Calculated properties

Lu2O5Ti(110) slab (Ama2)
functional: DFT-r2SCAN
surface formation energy: 1.07 J/m2

C2Ti3 (P-3m1)
functional: DFT-r2SCAN
crystal density: 4.61 g/cm3
atomization energy per atom: 6.70 eV/atom
electronic DOS g(E_F): 0.59 per eV per atom